DFT results

crystal & space group & system & functional & remark & result & experiment \\
\hline
ordered K$_{0.25}$Na$_{0.75}$Ta$_{0.5}$Nb$_{0.5}$O$_{3}$ & P$\bar{4}$m2 & - & PBE & - & formation energy -2.59 eV/atom & - \\
TiCo$_{3}$ & - & (111)-oriented film, t ≈ 8 Å, outermost Co atoms replaced with Al & PBEsol & - & work function 4.10 eV & - \\
(001)-oriented RhSi surface & P2$_{1}$/c & thickness t = 5.1 Å & RPBE & - & density of states within about 0.2 eV of the Fermi level 0.452 states/eV per atom & - \\
ordered AlSb$_{0.75}$As$_{0.25}$ & P$\bar{4}$3m & - & BLYP & - & theoretical widest gap near the Fermi level 0.989 eV; theoretical gap between filled and empty levels 0.989 eV & - \\
VTaC2 & P4/mmm & - & PBE & - & volume 10.3 Å³/atom & - \\
TiVTe$_{4}$ & P2/m & - & PBE+D3(BJ) & - & lattice constant a 6.334 Å; lattice constant b 3.644 Å; lattice constant c 6.340 Å; density 6.912 g/cm³; mean distance to the nearest neighbour 2.708 Å; β of the conventional cell 90.21 ° & - \\
(100)-oriented orthorhombic NiGe surface & - & thickness t = 5.3 Å & PBEsol & - & mean distance to the nearest neighbour 2.326 Å; distance between the film's outermost nuclei 4.748 Å; shortest distance between two atoms 2.290 Å & - \\
Fe$_{2}$CoNi$_{2}$ & Cm & - & MEAM (force field) & - & shear modulus (Hill average) 71.42 GPa; Young's modulus (Hill average) 190.6 GPa; Poisson's ratio (Hill average) 0.334 & - \\
wurtzite MgTe & P63mc & (11-20) surface, 11.4 Å film & PW91 & - & theoretical band gap 2.69 eV & bulk MgTe (β, wurtzite, P63mc): band gap = 3.49 eV (direct) \\
(010)-oriented ordered In$_{0.4}$Ga$_{0.4}$Al$_{0.2}$P surface & Imm2 & thickness t = 4.0 Å & HSE06 & - & ionization potential 5.83 eV & - \\
(100)-oriented ordered Ta$_{0.25}$Nb$_{0.75}$N surface & Imm2 & thickness t = 5.9 Å & r2SCAN & doubtful: it includes the strain energy of another functional's geometry & surface energy 3.21 J/m2 & - \\
(111)-oriented fcc Au surface & - & thickness t = 4.7 Å & PBEsol & - & mean distance to the nearest neighbour 2.902 Å; distance between the film's outermost nuclei 2.462 Å; shortest distance between two atoms 2.902 Å & - \\